Simulation summary

LuHfAu4 (P4/mmm) by r²SCAN => average volume per atom 19.0 A^3/atom